Computed values

At the MN15 level, KRb3Sr4Bi4 (I4mm) (+3.6% biaxial strain in the (001) plane) shows a theoretical band gap of 1.73 eV.

At the DSH level, BNbO4 (I41/amd) shows a theoretical band gap of 4.94 eV.

When Mg0.5Zn0.5O (alloy) is measured, the band gap is 4.5 eV (film, metastable solid solution). At the DFT-HSE06 level, MgZnO2 (P-6m2, No. 187) (+2% biaxial strain in the (10-10) plane) shows a theoretical band gap of 2.81 eV.

At the DFT-r2SCAN level, Zr3SiO (Cmcm) shows a theoretical band gap of 0.00 eV.

At the DFT-HSE06 level, BaSrHgSb2 (Cmc21, No. 36) shows a theoretical band gap of 0.59 eV.

At the DFT-HSE06 level, ZnHfN2 (I-42d, No. 122) (+2.4% biaxial strain in the (001) plane) shows a theoretical band gap of 3.30 eV.

At the mBJ level, InAl2As3 (Imm2) (-2.4% biaxial strain in the (001) plane) shows a theoretical band gap of 1.87 eV.

According to DFT-r2SCAN, La2C2N4ClF (Pm, No. 6) has a theoretical band gap of 3.63 eV.

At the DFT-HSE06 level, RbLiZnF6 (P312, No. 149) (remark: doubtful: a missing or small moment may come from starting with too little spin, or none) shows a theoretical band gap of 0.00 eV.

According to DFT-HSE06, CaAg5In (I-4m2, No. 119) has a theoretical band gap of 0.00 eV.

According to HSE03, Co3In2Ge2 (Immm, No. 71) has a theoretical band gap of 0.00 eV.

At the DFT-PBEsol level, Mg4AgPt3Sb4 (P-43m, No. 215) shows a theoretical band gap of 0.00 eV.

At the DFT-HSE06 level, LaPt2Cu (Cmmm) shows a theoretical band gap of 0.00 eV.

According to DFT-HSE06, ScInN2 (P4/nmm, No. 129) has a theoretical band gap of 1.52 eV.

At the DFT-HSE06 level, Ag4Zr2Se3S3 (Cm, No. 8) shows a theoretical band gap of 1.51 eV.

According to DFT-r2SCAN, RhCuTe4 (P2/m, No. 10) (+0.8% uniaxial strain along [100]) has a theoretical band gap of 0.00 eV.